Simulation summary

Al_S point defect in suspended monolayer 2H-MoS2
functional: DFT-HSE06
remark: such sites, shapes and spins missed their lab check
net spin moment (charge -1): 0.0 μB
distance from the Al atom to its nearest neighbour, Mo (charge -1): 2.48 Å
Bader charge of the Al atom (charge -1): 1.51 e
net spin moment (charge -2): 1 μB
distance from the Al atom to its nearest neighbour, Mo (charge -2): 2.62 Å
Bader charge of the Al atom (charge -2): 1.12 e

interstitial-type H defect near the interface of a monoclinic ZrO2(001) layer on non-crystalline SiO2, 4.7 Å into the monoclinic ZrO2 from interface 1, bonded to 1 O at charge +1, bonded to 3 Zr at charge -1
functional: DFT-HSE06
remark: one site in one model
net spin moment (charge state -1): 0.00 μB
length of the H atom's shortest bond, to Zr (charge state -1): 2.013 Å
intrinsic atomic orbital (IAO) charge of the H atom (charge state -1): -0.24 e

Si_Ga with added H near the a-SiO2/a-InGaZnO4 interface, 2.5 Å into the amorphous InGaZnO4 from interface 1
functional: DFT-HSE06
remark: one site in one model
net spin moment (charge state +2): 0.00 μB

SiO2 on Si(111), Si dangling bond (backed by three Si, a centre of the Pb family) near the interface, 0.9 Å into the Si from interface 2
functional: DFT-HSE06
remark: one site in one model
net spin moment (charge state +1): 0.00 μB
length of the Si atom's shortest bond, to Si (charge state +1): 2.309 Å
intrinsic atomic orbital (IAO) charge of the Si atom (charge state +1): 0.27 e